Simulation summary

[r2SCAN] La2Pd4SnSb3 (P-4m2): ε2 at 3 eV excluding the intraband (Drude) term = 11, ε2 at 5 eV excluding the intraband (Drude) term = 7.8
[r2SCAN] HfPdPt2 (P4/mmm): ε2 at 0.5 eV excluding the intraband (Drude) term = 0.10, ε2 at 0.75 eV excluding the intraband (Drude) term = 1.6, ε2 at 1 eV excluding the intraband (Drude) term = 3.6, ε2 at 1.25 eV excluding the intraband (Drude) term = 11, ε2 at 1.5 eV excluding the intraband (Drude) term = 18, ε2 at 2 eV excluding the intraband (Drude) term = 40
[r2SCAN] Ca3Ni2In7 (Cmmm): ε2 at 0.5 eV excluding the intraband (Drude) term = 64, ε2 at 0.75 eV excluding the intraband (Drude) term = 56, ε2 at 1 eV excluding the intraband (Drude) term = 50, ε2 at 1.25 eV excluding the intraband (Drude) term = 40, ε2 at 1.5 eV excluding the intraband (Drude) term = 32, ε2 at 2 eV excluding the intraband (Drude) term = 16
[r2SCAN] LaAg7Al5 (Imm2): ε2 at 0.5 eV excluding the intraband (Drude) term = 73, ε2 at 0.75 eV excluding the intraband (Drude) term = 69, ε2 at 1 eV excluding the intraband (Drude) term = 59, ε2 at 1.25 eV excluding the intraband (Drude) term = 42, ε2 at 1.5 eV excluding the intraband (Drude) term = 33, ε2 at 2 eV excluding the intraband (Drude) term = 22